First-principles data

PBEsol predicts that BaHgSn intermetallic (space group P63/mmc, hexagonal) has a crystal density of 7.76 g/cm^3, a ΔE vs. competing phases of 17 meV/atom and an electronic DOS g(EF) of 0.11 per eV per atom.
r2SCAN predicts that MnFeCo6 (space group Amm2) has a ratio of the second-largest to the largest principal plasma energy of 1, an α_sol (flat surface) of 35 %, a daylight transmittance at a film thickness of 10 nm of 21 %, a −ε1/ε2 at 633 nm of 0.08, a reflectivity at 633 nm of 56 % and a polarization-dependent reflectance difference (633 nm) of 2 points.